{"compound": "BiNiO(AsO4)", "space_group": "P-1", "method": "r2SCAN+U", "As 4s orbital occupancy per atom": 0.5, "occupied As 4s band centre relative to the VBM [eV]": -8.82, "As 4p orbital occupancy per atom": 1.2, "occupied As 4p band centre relative to the VBM [eV]": -5.09, "O 2p orbital occupancy per atom": 5.0, "occupied O 2p band centre relative to the VBM [eV]": -2.84}
{"compound": "YbRu2Ge2", "space_group": "I4/mmm", "method": "r²SCAN", "Ge 4s orbital occupancy per atom": 1.2, "occupied Ge 4s band centre relative to E_F [eV]": -9.24, "Ge 4p orbital occupancy per atom": 2.7, "occupied Ge 4p band centre relative to E_F [eV]": -3.46}